Q: What does GLLB-SC give for ordered Sn0.5Ge0.5O2 (P21/c, no. 14) (+1% biaxial strain in the (001) plane)?
A: The calculated direct band gap is 2.443 eV.